When holes in the valence band of RbLi2(NH2)3 in Cmcm, No. 63 is calculated with HSE06+SOC, the Seebeck coefficient S at T = 300 K and doping concentration 1e+18 cm⁻³ is 650 μV/K, the Seebeck coefficient S at T = 300 K and doping concentration 1e+19 cm⁻³ is 452 μV/K, the Seebeck coefficient S at T = 300 K and doping concentration 1e+20 cm⁻³ is 257 μV/K and the Seebeck coefficient S at T = 300 K and doping concentration 1e+21 cm⁻³ is 83 μV/K.
When holes in the valence band of tetragonal scheelite bismuth vanadate is calculated with r2SCAN+SOC, the Seebeck coefficient S at T = 300 K and doping concentration 1e+18 cm⁻³ is 691 μV/K, the Seebeck coefficient S at T = 300 K and doping concentration 1e+19 cm⁻³ is 493 μV/K, the Seebeck coefficient S at T = 300 K and doping concentration 1e+20 cm⁻³ is 298 μV/K and the Seebeck coefficient S at T = 300 K and doping concentration 1e+21 cm⁻³ is 123 μV/K.
When negative charge carriers (e⁻) in SeO2 (selenium dioxide) in P2_12_12_1, No. 19 is calculated with r2SCAN+SOC, the Seebeck coefficient S at T = 300 K and doping concentration 1e+18 cm⁻³ is -663 μV/K, the Seebeck coefficient S at T = 300 K and doping concentration 1e+19 cm⁻³ is -466 μV/K, the Seebeck coefficient S at T = 300 K and doping concentration 1e+20 cm⁻³ is -274 μV/K and the Seebeck coefficient S at T = 300 K and doping concentration 1e+21 cm⁻³ is -114 μV/K.
When negative charge carriers (e⁻) in Sr4SnSe5 in I4, No. 79 is calculated with HSE06+SOC, the Seebeck coefficient S at T = 300 K and doping concentration 1e+18 cm⁻³ is -622 μV/K, the Seebeck coefficient S at T = 300 K and doping concentration 1e+19 cm⁻³ is -424 μV/K, the Seebeck coefficient S at T = 300 K and doping concentration 1e+20 cm⁻³ is -222 μV/K and the Seebeck coefficient S at T = 300 K and doping concentration 1e+21 cm⁻³ is -34 μV/K.